Simulation summary

crystal & functional & remark & result \\
\hline
Pmmn Cu3Ge(100) on P-3m1 Rb2PtC2(11-20) & r2SCAN+rVV10 & - & smallest cross-interface atomic separation 2.28 Å; interface dipole 2.90 eV \\
junction between Zn₀.₈₁₂₅Cd₀.₁₈₇₅S₀.₆₂₅Se₀.₃₇₅ and Hg₀.₁₂₅Zn₀.₆₈₇₅Mg₀.₁₈₇₅Se, (001) orientation, at the in-plane lattice constant of Zn₀.₈₁₂₅Mg₀.₁₈₇₅Se & HSE06 + spin-orbit coupling & - & CBO (Hg₀.₁₂₅Zn₀.₆₈₇₅Mg₀.₁₈₇₅Se − Zn₀.₈₁₂₅Cd₀.₁₈₇₅S₀.₆₂₅Se₀.₃₇₅) -0.198 eV; VBO (Zn₀.₈₁₂₅Cd₀.₁₈₇₅S₀.₆₂₅Se₀.₃₇₅ − Hg₀.₁₂₅Zn₀.₆₈₇₅Mg₀.₁₈₇₅Se) -0.244 eV; computed band gap E_g of Zn₀.₈₁₂₅Cd₀.₁₈₇₅S₀.₆₂₅Se₀.₃₇₅ 2.43 eV; computed band gap E_g of Hg₀.₁₂₅Zn₀.₆₈₇₅Mg₀.₁₈₇₅Se 1.99 eV \\
P63mc ZnO(11-20) on C2/c BiO2(100) & r2SCAN+rVV10 with HSE06 band edges & - & VBO (ZnO − BiO₂) 0.594 eV; CBO (ZnO − BiO₂) 0.806 eV \\
P213 RhSi(100) on Cmcm MgTi2O5(001) & r2SCAN+rVV10 with HSE06 band edges & this method failed a lab check: a barrier's change between two metals on one substrate & E_c − E_F at the interface 0.610 eV; E_F − E_v at the interface 3.84 eV \\